DFT results

Crystal  Space group  Theory  Result
Pr2Zn3Ge6 (praseodymium zinc germanide)  Cmcm  r²SCAN  permittivity at 633 nm (ε1) 9.0; permittivity at 633 nm (ε2) 26
BaSrAg2  Fm-3m  r²SCAN  absorption of a small sphere in water (400 to 700 nm) 22 μm²/μm³; absorption of a small sphere in water (700 to 1350 nm) 17 μm²/μm³
Y3MgAl intermetallic  Cmcm  r²SCAN  states at the Fermi level per eV per atom of its element (Y 4d) 0.79; states at the Fermi level per eV per atom of its element (Al 3p) 0.18
WMo4 intermetallic  C2/m  r²SCAN  theoretical band gap with spin-orbit coupling 0.00 eV
IBr  Cmcm  r2SCAN+rVV10  quadrupole coupling size (Br) 359 MHz; highest NQR line (Br) 187 MHz
MnRhPt6 intermetallic  P4/mmm  r²SCAN  bulk modulus 244 GPa
Ni14AlAs (nickel aluminum arsenide)  P4/mmm  r²SCAN  plasma frequency 3.65 eV; rms Fermi velocity 2.15 ×10⁵ m/s; resistivity times mean free path 10.9 ×10⁻¹⁶ Ω m²; lowest plasma frequency 3.29 eV; highest plasma frequency 3.82 eV; resistivity times mean free path along best axis 10.4 ×10⁻¹⁶ Ω m²
Hf1 K2 O12 Te3  R-3m  r²SCAN  theoretical least direct gap 2.89 eV; theoretical band gap with spin-orbit coupling 2.43 eV
C6H4CrErNO6  P2_12_12_1  r2SCAN+rVV10 shifted to the HSE06 gap  refractive index at long wavelengths 1.91; electronic permittivity 3.67; refractive index at 589 nm 1.98; birefringence at long wavelengths 0.129; birefringence at 589 nm 0.141; Abbe number 18
Bi1 C2 Zr3  P6_3/mmc  r²SCAN  states at the Fermi level 0.32 per eV per atom
Dy2Ir3Ge5  Ibam  r²SCAN  shear modulus 56.9 GPa; Young's modulus 152 GPa; Poisson ratio 0.34; density 11.8 g/cm³; hydrostatic bulk modulus 154 GPa; universal anisotropy index 0.37
CoNi2Sb6 (cobalt nickel antimonide)  P-31m  r²SCAN  field gradient Vzz (Co) -3.03 ×10²¹ V/m²; field gradient's asymmetry (Co) 0.00; quadrupole coupling size (Co) 30.8 MHz; highest NQR line (Co) 6.59 MHz; field gradient Vzz (Ni) 1.17 ×10²¹ V/m²; field gradient's asymmetry (Ni) 0.00